- reaction Ru(cyclo[CH2CHCHCHCHCH])(CO)3* → Ru(CO)3* + cyclo[CH2CHCHCHCHCH]* on Ru/Si-terminated CsCl-type RuSi(110): rev-vdW-DF2 (remark: this method missed its lab check; only an estimate, as no saddle converged) activation barrier from the adsorbed reactant 0.44 eV